Calculated properties

At the vdW-DF3-opt1 level, orthorhombic ordered Hf0.25Ti0.75O2 (No. 71) shows a calculated maximum bandgap in the neighbourhood of the Fermi energy of 2.056 eV and a calculated ε(lowest unoccupied) − ε(highest occupied) of 2.056 eV.
At the HSE06 level, the (111) surface of L12 MnPd3 (Pm-3m) (4.4 Å film) (remark: doubtful) shows a DOS within ~0.2 eV of E_F of 0.436 states/eV per atom and a spin polarization near the Fermi level of -67.54 %.
At the PBEsol level, an As_Bi center in monoclinic Ba2BiO6Ta (No. 12) (on 1 of 4 sublattice sites) shows a ΔE_sub of -0.04 eV.
At the r2SCAN level, a Bi_Sn center in rhombohedral Cd2HfO6Sn (No. 146) (on 1 of 4 sublattice sites) shows a lattice parameter a of 5.566 angstrom, a lattice constant c of 14.34 angstrom, an average nearest-neighbor distance at the 6-coordinate dopant site of 2.205 angstrom and a volumetric strain based on volume per atom of 2.041 %.
According to BEEF-vdW, Co4InAl3 (Pmmm) has a DOS within ~0.4 eV of E_F of 0.584 states/eV per atom.
At the MACE-MPA-0 (machine-learned potential) level, orthorhombic AgCo2Cu6Ni6 (No. 42) shows a shear modulus (VRH average) of 63.90 GPa, a VRH-averaged elastic modulus E of 169.0 GPa, a highest Γ-point phonon frequency of the simulation cell of 254.5 cm⁻¹, an alloy formation enthalpy from the I4mm parent compounds CoNi2Cu2 and AgNi2Cu2 of 22.71 meV per atom, a Poisson's ratio (Hill) of 0.322 and a polycrystalline P-wave velocity of 5.209 km/s.
At the r2SCAN level, orthorhombic GaGe5La2Pt2 (No. 38) shows an enthalpy of formation of -0.84 eV atom⁻¹.
At the MACE-MPA-0 (machine-learned potential) level, a neutral Vac_Te center in tetragonal Pd9Te2Ti (No. 123) (24-atom simulation cell, with respect to the elemental phases) shows a defect formation energy of 1.38 eV.
According to PBEsol, a tetragonal PtRhTiZn(1 0 0) slab (No. 119) (8.0 Å thick film) has a surface formation energy of 2.43 J m-2.
At the r2SCAN level, the (100) surface of NiAuSn2 (Pmmn) (7.7 Å film) shows a ⟨d_NN⟩ of 2.595 angstrom, a geometric slab thickness excluding atomic radii of 6.428 angstrom and a shortest interatomic distance of 2.481 angstrom.
At the HSE06 level, the (010) surface of Sc2V2O7 (C2/m) (13.3 Å film) shows a surface formation energy of 1.08 J m-2.
At the sX-LDA level, a rhombohedral GeHfO3(11-20) slab (No. 160) (5.8 Å thick film) shows a calculated direct band gap of 4.318 eV.